K<sub>2</sub>ThCu<sub>2</sub>S<sub>4</sub> (No. 12), (100) in-plane biaxial strain of +0.5%
functional: r2SCAN
longest K–X distance (X = first-shell neighbor): 3.761 angstrom
out-of-plane strain normal to (100): -0.260 %

K2MgH3F (Immm), +1% biaxial strain in the (001) plane
functional: r2SCAN
longest K–X distance (X = first-shell neighbor): 2.873 angstrom
out-of-plane strain normal to (001): -0.615 %

KLiSnS<sub>2</sub> (No. 12), P = 2 GPa
functional: HSE06
longest K–X distance (X = first-shell neighbor): 3.515 angstrom
volume strain ε<sub>V</sub>: -10.79 %

KTl<sub>2</sub>TaO<sub>4</sub> (No. 8), (001) in-plane biaxial strain of -1%
functional: r2SCAN
longest K–X distance (X = first-shell neighbor): 2.744 angstrom
out-of-plane strain normal to (001): 0.560 %

KLi2F3 (Immm)
functional: HSE06
longest K–X distance (X = first-shell neighbor): 3.473 angstrom

KBa<sub>2</sub>BiO<sub>5</sub> (No. 71), (010) in-plane biaxial strain of -1%
functional: r2SCAN
longest K–X distance (X = first-shell neighbor): 3.267 angstrom
out-of-plane strain normal to (010): 0.846 %

ordered Rb<sub>0.75</sub>K<sub>0.25</sub>I (No. 65), (001) in-plane biaxial strain of -2%
functional: r2SCAN
longest K–X distance (X = first-shell neighbor): 3.605 angstrom
out-of-plane strain normal to (001): 1.674 %

K3H2F (Immm), at 4.5 GPa
functional: r2SCAN
longest K–X distance (X = first-shell neighbor): 2.645 angstrom
volume strain ε<sub>V</sub>: -15.02 %

K<sub>2</sub>Li<sub>4</sub>BiSb (No. 25), uniaxial strain ε = -2.25% along [001]
functional: HSE06
longest K–X distance (X = first-shell neighbor): 3.877 angstrom
average Poisson strain: 0.626 %